Simulation summary

Sr4Al6O12(SO4) (I-43m) was studied in r2SCAN meta-GGA, where its dNN(S–O) equals 1.49 angstrom, its dNN(Al–O) equals 1.74 angstrom and its dNN(Sr–O) equals 2.47 angstrom.
LiSrGdTe3 (Cmcm) was studied in r2SCAN+rVV10, where its dNN(Li–Te) equals 2.72 angstrom, its dNN(Gd–Te) equals 3.11 angstrom and its dNN(Sr–Te) equals 3.33 angstrom.
BiGa2IrO8 (Cmmm) was studied in r2SCAN meta-GGA, where its dNN(Ir–O) equals 1.94 angstrom, its dNN(Ga–O) equals 1.98 angstrom and its dNN(Bi–O) equals 2.07 angstrom.
Zr3Co3Si (C2/m) was studied in r2SCAN meta-GGA, where its dNN(Co–Si) equals 2.30 angstrom and its dNN(Zr–Co) equals 2.63 angstrom.
C3H9NO3S (P2_12_12_1) was studied in r2SCAN+rVV10, where its dNN(H–N) equals 1.03 angstrom, its dNN(C–H) equals 1.09 angstrom and its dNN(O–S) equals 1.46 angstrom.
Zr2Cu4GaAl (P-3m1) was studied in r2SCAN meta-GGA, where its dNN(Cu–Al) equals 2.52 angstrom, its dNN(Cu–Ga) equals 2.53 angstrom and its dNN(Zr–Cu) equals 2.71 angstrom.
Sr2PdGa3Ge4 (P-4m2) was studied in r2SCAN meta-GGA, where its dNN(Ga–Ge) equals 2.52 angstrom, its dNN(Pd–Ge) equals 2.61 angstrom and its dNN(Sr–Pd) equals 3.39 angstrom.
Sr2Pt2Al3 (C2/m) was studied in r2SCAN meta-GGA, where its dNN(Pt–Al) equals 2.56 angstrom and its dNN(Sr–Pt) equals 3.13 angstrom.
Mg2HfZr (P2_1/m) was studied in r2SCAN meta-GGA, where its dNN(Hf–Hf) equals 3.03 angstrom, its dNN(Hf–Zr) equals 3.05 angstrom and its dNN(Mg–Mg) equals 3.19 angstrom.
Within r2SCAN meta-GGA, α-ZrSb2 is found to have a dNN(Sb–Sb) of 2.92 angstrom and a dNN(Zr–Sb) of 2.96 angstrom.
Y4Mg3 (P6/mmm) was studied in r2SCAN meta-GGA, where its dNN(Mg–Mg) equals 3.03 angstrom and its dNN(Y–Y) equals 3.14 angstrom.
VMnRuRh (F-43m) was studied in r2SCAN meta-GGA, where its dNN(Mn–Rh) equals 2.61 angstrom and its dNN(V–Ru) equals 2.61 angstrom.
Within r2SCAN+rVV10, C7H13N3O3 (P21) is found to have a dNN(H–N) of 1.02 angstrom, a dNN(C–H) of 1.09 angstrom and a dNN(C–O) of 1.24 angstrom.
Within r2SCAN meta-GGA, LaScRh (P4/nmm) is found to have a dNN(La–Rh) of 2.60 angstrom and a dNN(Sc–Rh) of 2.76 angstrom.
Pd7InAs2 (I4/mmm) was studied in r2SCAN meta-GGA, where its dNN(Pd–As) equals 2.48 angstrom and its dNN(Pd–In) equals 2.85 angstrom.
Within r2SCAN meta-GGA, KGaF4 (Cmcm) is found to have a dNN(Ga–F) of 1.83 angstrom and a dNN(K–F) of 2.64 angstrom.